Within DFT-r2SCAN, orthorhombic LiCoN (space group Pmn2₁) is found to have an optical reflectance for 589 nm light of 53.55 %, a 589 nm refractive index of 3.173, an extinction coefficient k at 589 nm of 3.148, a 193 nm refractive index of 1.717 and an extinction coefficient k at 193 nm of 1.472.